We ran DFT (r2SCAN) on FeAl6 [Cmcm] and found that its electronic density of states at the Fermi level N(E_F) is 0.33 per eV per atom.